[TASK] Na2HgCl4 (sodium tetrachloromercurate) (#74): TASK-calculated energy separation between the lowest direct gap and the fundamental gap = 0.00 eV
[TASK] AlBaBO4 (#8): TASK-calculated energy separation between the lowest direct gap and the fundamental gap = 0.03 eV
[TASK] AlBe3AgO5 (#160): TASK-calculated energy separation between the lowest direct gap and the fundamental gap = 1.03 eV
[TASK] Ta2Ba3RaO9 (#174): TASK-calculated energy separation between the lowest direct gap and the fundamental gap = 0.03 eV
[TASK] double perovskite AlSr2SbO6: TASK-calculated energy separation between the lowest direct gap and the fundamental gap = 0.00 eV
[TASK] LiGaO2 (lithium gallate) (#92): TASK-calculated energy separation between the lowest direct gap and the fundamental gap = 0.00 eV
[TASK] ThNaKF6 (#147): TASK-calculated energy separation between the lowest direct gap and the fundamental gap = 0.04 eV
[TASK] KGaF3 (R-3m): TASK-calculated energy separation between the lowest direct gap and the fundamental gap = 0.42 eV
[TASK] NaBrF4 (sodium tetrafluorobromate) (#140): TASK-calculated energy separation between the lowest direct gap and the fundamental gap = 0.00 eV
[TASK] CdTlBr3 (#62): TASK-calculated energy separation between the lowest direct gap and the fundamental gap = 0.03 eV
[TASK] Li4SiS4 (C2/c): TASK-calculated energy separation between the lowest direct gap and the fundamental gap = 0.18 eV
[TASK] CaB2O4 (calcium metaborate) (#5): TASK-calculated energy separation between the lowest direct gap and the fundamental gap = 0.06 eV